DFT results

We ran r²SCAN on anti-ThCr2Si2-type BiGd₂O₂ and found that its largest atomic magnetic moment is 6.85 Bohr magnetons, its μ_0M_s is 0.00 T, its magnitude of the spin polarization at the Fermi level is 0.00 % and its energy of the lowest non-ferromagnetic order relative to the ferromagnetic state is -8 meV per magnetic atom. We ran r2SCAN+rVV10 on Cu₂MnBa₂ in P-3m1, trigonal and found that its largest atomic magnetic moment is 3.93 Bohr magnetons, its μ_0M_s is 0.34 T, its magnitude of the spin polarization at the Fermi level is 16 % and its energy of the lowest non-ferromagnetic order relative to the ferromagnetic state is 20.7 meV per magnetic atom. We ran r²SCAN on FeWB₂ in Pmc2₁, orthorhombic (remark: the magnetic order is undecided) and found that its largest atomic magnetic moment is 2.02 Bohr magnetons, its μ_0M_s is 0.63 T, its magnitude of the spin polarization at the Fermi level is 30 % and its energy of the lowest non-ferromagnetic order relative to the ferromagnetic state is 2 meV per magnetic atom. When OsPr₆Br₁₀ in P-1, triclinic is calculated with r2SCAN+rVV10 (remark: 4f moments left out; the magnetic order is undecided), the largest atomic magnetic moment is 0.11 Bohr magnetons and the μ_0M_s is 0.04 T. We ran r²SCAN on Ga₂Co in P4/mmm, tetragonal (remark: the magnetic order is undecided) and found that its largest atomic magnetic moment is 0.07 Bohr magnetons, its μ_0M_s is 0.02 T, its magnitude of the spin polarization at the Fermi level is 4 % and its energy of the lowest non-ferromagnetic order relative to the ferromagnetic state is 0.0 meV per magnetic atom. We ran r²SCAN on Gd₇Ba₂Sb₅Te₄ in I4/mmm, tetragonal and found that its largest atomic magnetic moment is 7.09 Bohr magnetons, its μ_0M_s is 0.00 T, its magnitude of the spin polarization at the Fermi level is 0.00 % and its energy of the lowest non-ferromagnetic order relative to the ferromagnetic state is -14 meV per magnetic atom. When CuAl2Si4O12 in C2 is calculated with r2SCAN+U+rVV10 (remark: the magnetic order is undecided), the largest atomic magnetic moment is 0.67 Bohr magnetons, the μ_0M_s is 0.06 T and the energy of the lowest non-ferromagnetic order relative to the ferromagnetic state is 0.0 meV per magnetic atom. We ran r²SCAN on Co₇Ti₄Si₄ in P4₂/nmc, tetragonal and found that its largest atomic magnetic moment is 1.13 Bohr magnetons, its μ_0M_s is 0.32 T, its magnitude of the spin polarization at the Fermi level is 100 % and its energy of the lowest non-ferromagnetic order relative to the ferromagnetic state is 32 meV per magnetic atom. When MnCo₄Mg₂YCa₆Li₂Si₈O₃₂ in P1, triclinic is calculated with r²SCAN (remark: the magnetic order is undecided), the largest atomic magnetic moment is 3.44 Bohr magnetons, the μ_0M_s is 0.00 T and the energy of the lowest non-ferromagnetic order relative to the ferromagnetic state is -3.1 meV per magnetic atom. When NiCoSi in Pnma, orthorhombic is calculated with r²SCAN (remark: the magnetic order is undecided), the largest atomic magnetic moment is 1.16 Bohr magnetons, the μ_0M_s is 0.46 T, the magnitude of the spin polarization at the Fermi level is 1 % and the energy of the lowest non-ferromagnetic order relative to the ferromagnetic state is 0.0 meV per magnetic atom. We ran r²SCAN on LiB₆N₄ in P-3, trigonal (remark: the magnetic order is undecided) and found that its largest atomic magnetic moment is 0.02 Bohr magnetons, its μ_0M_s is 0.01 T and its magnitude of the spin polarization at the Fermi level is 59 %. When LaNb7Cr16 in P-43m is calculated with r²SCAN, the largest atomic magnetic moment is 2.10 Bohr magnetons, the μ_0M_s is 0.00 T, the magnitude of the spin polarization at the Fermi level is 0.00 % and the energy of the lowest non-ferromagnetic order relative to the ferromagnetic state is -31 meV per magnetic atom. When HfGdKO₄ in Pnma, orthorhombic is calculated with r²SCAN, the largest atomic magnetic moment is 6.83 Bohr magnetons, the μ_0M_s is 0.00 T and the energy of the lowest non-ferromagnetic order relative to the ferromagnetic state is -4 meV per magnetic atom. We ran r²SCAN on Al₄Fe₁₂C₃ in Im-3m, cubic (remark: the magnetic order is undecided) and found that its largest atomic magnetic moment is 2.38 Bohr magnetons, its μ_0M_s is 0.07 T, its magnitude of the spin polarization at the Fermi level is 15 % and its energy of the lowest non-ferromagnetic order relative to the ferromagnetic state is -19 meV per magnetic atom. When Ta₂AgSe₄ in Pmc2₁, orthorhombic is calculated with r²SCAN, the largest atomic magnetic moment is 0.26 Bohr magnetons, the μ_0M_s is 0.00 T, the magnitude of the spin polarization at the Fermi level is 0.00 % and the energy of the lowest non-ferromagnetic order relative to the ferromagnetic state is -21 meV per magnetic atom. We ran r2SCAN+rVV10 on MoCd8As15 in P1 and found that its largest atomic magnetic moment is 1.93 Bohr magnetons, its μ_0M_s is 0.00 T and its energy of the lowest non-ferromagnetic order relative to the ferromagnetic state is -6 meV per magnetic atom.